Calculated properties

- AlBP2, sheet: PET-OMat-S+D3(BJ) (machine-learned potential) (remark: doubtful: the cell and its end members may not have kept one structure) enthalpy of mixing from the two-dimensional end members BP and AlP of the same structure type 219.4 meV per atom